Calculated properties

monoclinic In2Ga2N2AsSb in C2, monoclinic
functional: LDA
calculated bandgap energy: 0.00 eV

PbSnZnSe3 in P21/m
functional: PBE0
calculated bandgap energy: 1.84 eV